Zn₂GeTe₄ (I4̄2m), (101) slab, 10.6 Å thin film by hybrid DFT (HSE06) → average nearest-neighbor distance 2.584 Å, slab thickness between the outermost nuclei 9.652 Å, closest atom–atom distance 2.544 Å
Hf₂MnRh (P4/mmm), neutral Rh on the Mn site (Rh_Mn), 32-atom host supercell by DFT (r2SCAN) → average displacement of first-nearest-neighbor atoms away from the defect site 0.050 Å, largest atomic shift in the host crystal 0.051 Å